DFT results

Compound	Symmetry	System	Theory	Remark	Result
CuNi2Ru (11-20) surface	P-6m2	3.8 Å thick film	GGA-PBEsol	-	mean distance to the nearest neighbour 2.374 Å; distance between the film's outermost nuclei 2.399 Å; shortest distance between two atoms 2.285 Å
Ga2AuPdCa (100) surface	P4/nmm	8.4 Å thick film	r²SCAN	-	mean distance to the nearest neighbour 2.638 Å; distance between the film's outermost nuclei 6.630 Å; shortest distance between two atoms 2.450 Å
BiSrBS4 (001) surface	C2/m	14.6 Å thick film	r²SCAN	-	mean distance to the nearest neighbour 2.183 Å; distance between the film's outermost nuclei 13.63 Å; shortest distance between two atoms 1.798 Å
NbMoS2Se2	Cm	sheet, 1 layer	r²SCAN+D3(BJ)	-	mean distance to the nearest neighbour 2.462 Å; height between the outermost atoms 3.220 Å; lattice constant a 3.335 Å; lattice constant b 5.779 Å
211 MAX phase AlTa2C (10-10) surface	-	8.0 Å thick film	r²SCAN	-	mean distance to the nearest neighbour 2.279 Å; distance between the film's outermost nuclei 6.924 Å; shortest distance between two atoms 2.124 Å
AgPd4 (001) surface	Immm	20.8 Å thick film	r²SCAN	-	mean distance to the nearest neighbour 2.729 Å; distance between the film's outermost nuclei 19.34 Å; shortest distance between two atoms 2.697 Å
RbGeF2Cl	P21/m	(010) surface, 9.0 Å film	HSE06	-	mean distance to the nearest neighbour 2.130 Å; distance between the film's outermost nuclei 8.866 Å; shortest distance between two atoms 1.808 Å
LiPrGe	P-62m	(10-10) surface, 6.2 Å film	GGA-PBEsol	doubtful: the cell may not be fully relaxed	mean distance to the nearest neighbour 2.772 Å; distance between the film's outermost nuclei 5.119 Å; shortest distance between two atoms 2.642 Å
CuNiPtTa (100) surface	I-4m2	3.8 Å thick film	r²SCAN	-	mean distance to the nearest neighbour 2.499 Å; distance between the film's outermost nuclei 2.401 Å; shortest distance between two atoms 2.431 Å
Y2HfO5	Cmcm	(001) surface, 16.1 Å film	r²SCAN	-	mean distance to the nearest neighbour 2.094 Å; distance between the film's outermost nuclei 14.26 Å; shortest distance between two atoms 1.957 Å
AlBa2LiS4 (100) surface	P21/m	13.7 Å thick film	HSE06	-	mean distance to the nearest neighbour 2.481 Å; distance between the film's outermost nuclei 12.22 Å; shortest distance between two atoms 2.198 Å
B19′ TiNi (100) surface	-	8.4 Å thick film	GGA-PBEsol	-	mean distance to the nearest neighbour 2.451 Å; distance between the film's outermost nuclei 7.118 Å; shortest distance between two atoms 2.431 Å
ZrZn2Ge2 (001) surface	Cmcm	5.7 Å thick film	r²SCAN	-	mean distance to the nearest neighbour 2.641 Å; distance between the film's outermost nuclei 4.247 Å; shortest distance between two atoms 2.549 Å
Sr8MgIn2	Immm	(010) surface, 9.6 Å film	r²SCAN	-	mean distance to the nearest neighbour 3.580 Å; distance between the film's outermost nuclei 12.15 Å; shortest distance between two atoms 3.405 Å
ZnCu3 (111) surface	Pm-3m	6.3 Å thick film	r²SCAN	-	mean distance to the nearest neighbour 2.543 Å; distance between the film's outermost nuclei 4.457 Å; shortest distance between two atoms 2.537 Å
CaPb	P4/mmm	(110) surface, 12.6 Å film	r²SCAN	-	mean distance to the nearest neighbour 3.414 Å; distance between the film's outermost nuclei 10.41 Å; shortest distance between two atoms 3.402 Å
LaIrGe2Si	I4mm	(100) surface, 6.6 Å film	r²SCAN	-	mean distance to the nearest neighbour 2.551 Å; distance between the film's outermost nuclei 4.633 Å; shortest distance between two atoms 2.330 Å
Al7Ga2W2	-	(010) slab, ca. 12 Å thick, in the ordered crystal's own setting, outermost Ga sites occupied by In	GGA-PBEsol	-	mean distance to the nearest neighbour 2.630 Å; height between the outermost atoms 12.85 Å; distance from a replaced site to the nearest atom of the rest of the film 3.039 Å
Ir2Si (100) surface	Pnma	7.9 Å thick film	r²SCAN	-	mean distance to the nearest neighbour 2.396 Å; distance between the film's outermost nuclei 6.814 Å; shortest distance between two atoms 2.310 Å
AlAgMg2S4 (100) surface	I-42m	8.5 Å thick film	HSE06	-	mean distance to the nearest neighbour 2.295 Å; distance between the film's outermost nuclei 8.686 Å; shortest distance between two atoms 2.176 Å
LaZnAl	Pnma	(100) surface, 11.5 Å film	r²SCAN	-	mean distance to the nearest neighbour 2.774 Å; distance between the film's outermost nuclei 10.49 Å; shortest distance between two atoms 2.618 Å
Cr4Mo (100) surface	I4/m	12.9 Å thick film	r²SCAN	-	mean distance to the nearest neighbour 2.423 Å; distance between the film's outermost nuclei 11.81 Å; shortest distance between two atoms 2.287 Å
YNi2Al2	I4/mmm	(100) surface, 8.1 Å film	r²SCAN	-	mean distance to the nearest neighbour 2.453 Å; distance between the film's outermost nuclei 6.467 Å; shortest distance between two atoms 2.308 Å
InIrZrMg (110) surface	F-43m	6.9 Å thick film	r²SCAN	-	mean distance to the nearest neighbour 2.725 Å; distance between the film's outermost nuclei 6.307 Å; shortest distance between two atoms 2.656 Å